{"formula": "Hf₂TiS₆", "sg": "C2/m", "case": "free-standing 2D crystal, 2 ML", "xc": "rSCAN", "effective mass of electrons [m_0]": 0.58}
{"formula": "Sr₂Pb₂Bi₂AsCl₃", "sg": "Cm", "xc": "LDA", "remark": "doubtful: the gap is so narrow that the bands may be inverted", "effective mass of electrons [m_0]": 0.22}
{"formula": "MgP₂SnS₆", "sg": "C2", "xc": "LDA", "effective mass of electrons [m_0]": 0.83}
{"formula": "HfTi₂SiO₈", "sg": "Pm", "xc": "PBEsol", "effective mass of electrons [m_0]": 1.06}
{"formula": "BaCu₂O₂", "sg": "I4₁/amd", "xc": "PBE", "effective mass of electrons [m_0]": 0.37}
{"formula": "ZrSSe", "sg": "P3m1", "case": "free-standing 2D crystal, 5 ML", "xc": "r2SCAN", "effective mass of electrons [m_0]": 0.49}
{"formula": "ordered GaTe₀.₅Se₀.₅", "sg": "P3m1", "case": "free-standing 2D crystal, 3 ML", "xc": "revPBE+D3(BJ)", "effective mass of electrons [m_0]": 0.14}
{"formula": "HfZrGeSiO8", "sg": "I-4", "xc": "r2SCAN+D3(BJ)", "remark": "doubtful: the k-points may have missed a band edge, or a crossing of bands", "effective mass of electrons [m_0]": 3.04}
{"formula": "Se₂S", "sg": "C2", "xc": "PBE+D3(BJ)", "effective mass of electrons [m_0]": 0.20}
{"formula": "ordered Cs₂Na₀.₅Li₀.₅GaCl₆", "sg": "R3m", "xc": "PBEsol", "effective mass of electrons [m_0]": 0.75}
{"formula": "Sn₃ZnO₄", "sg": "Pmm2", "xc": "r2SCAN+D3(BJ)", "effective mass of electrons [m_0]": 0.47}
{"formula": "MgCd₂TeS₂", "sg": "Cc", "xc": "PBE+D3(BJ)", "effective mass of electrons [m_0]": 0.14}
{"formula": "SnSSe", "sg": "P3m1", "case": "sheet, 4 layers", "xc": "LDA (VWN)", "effective mass of electrons [m_0]": 0.35}
{"formula": "W₂MoTeS₃Se₂", "case": "free-standing 2D crystal", "xc": "PBEsol", "remark": "doubtful", "effective mass of electrons [m_0]": 0.62}
{"formula": "HfS₃", "sg": "P2₁/m", "xc": "optB88-vdW", "effective mass of electrons [m_0]": 0.64}
{"formula": "GeBiSbTe₄", "sg": "R3m", "xc": "r2SCAN+rVV10", "effective mass of electrons [m_0]": 0.11}
{"formula": "GeBi₂Te₄", "sg": "R3̄m", "case": "free-standing 2D crystal, 2 ML", "xc": "rev-vdW-DF2", "effective mass of electrons [m_0]": 0.10}
{"formula": "ordered AlSe₀.₅S₀.₅", "sg": "P6₃mc", "case": "free-standing 2D crystal, 3 ML", "xc": "r2SCAN+D4", "remark": "doubtful", "effective mass of electrons [m_0]": 0.52}
{"formula": "ordered In₀.₄Ga₀.₄Al₀.₂P₀.₈As₀.₂", "sg": "Cm", "xc": "PBEsol", "effective mass of electrons [m_0]": 0.09}
{"formula": "InGaSeTe", "sg": "Cm", "case": "sheet, 3 layers", "xc": "PBE+D3(BJ)", "effective mass of electrons [m_0]": 0.15}
{"formula": "Pb2TiSnO6", "sg": "I4mm", "xc": "PBE", "effective mass of electrons [m_0]": 0.73}
{"formula": "In₃Ga₃As₂PSb₃", "sg": "Pm", "xc": "mBJ", "effective mass of electrons [m_0]": 0.06}
{"formula": "Ga₃BAs₄", "sg": "P4̄3m", "xc": "r2SCAN", "effective mass of electrons [m_0]": 0.22}
{"formula": "ordered AlTa₀.₅Nb₀.₅O₄", "sg": "Cm", "xc": "LDA", "effective mass of electrons [m_0]": 2.67}
{"formula": "BaSrTiPbO₆", "sg": "Pmm2", "xc": "PBE", "effective mass of electrons [m_0]": 0.68}
{"formula": "CuAg₂TaS₂Te₂", "sg": "Cmm2", "xc": "LDA", "remark": "doubtful", "effective mass of electrons [m_0]": 1.10}
{"formula": "ScGe₂SbS₅", "sg": "P3m1", "xc": "revTPSS", "remark": "doubtful", "effective mass of electrons [m_0]": 0.72}
{"formula": "Ag₃CuI₄", "sg": "P4̄3m", "xc": "PBEsol", "effective mass of electrons [m_0]": 0.15}
{"formula": "CdTeMoO₆", "sg": "P4̄2₁m", "case": "free-standing 2D crystal, layer count 1", "xc": "r2SCAN", "effective mass of electrons [m_0]": 1.09}
{"formula": "Ge₂Bi₂Te₅", "sg": "Cm", "xc": "PBEsol", "remark": "doubtful: the gap is so narrow that the bands may be inverted", "effective mass of electrons [m_0]": 0.17}
{"formula": "Sb2S3", "sg": "R-3m", "case": "sheet, 1 layer", "xc": "LDA", "effective mass of electrons [m_0]": 0.15}
{"formula": "MgGeBr₆", "sg": "R3", "case": "free-standing 2D crystal, 2 ML", "xc": "r2SCAN", "remark": "doubtful", "effective mass of electrons [m_0]": 0.96}